DFT results

CuYS2 (Pnma), compare: structure by BEEF-vdW against the same structure -> BEEF-vdW excess energy over the more stable structure reported for the trial -11 meV/atom
OsSi (Pm-3m), compare: structure by BEEF-vdW against the same structure -> BEEF-vdW excess energy over the more stable structure reported for the trial 15 meV/atom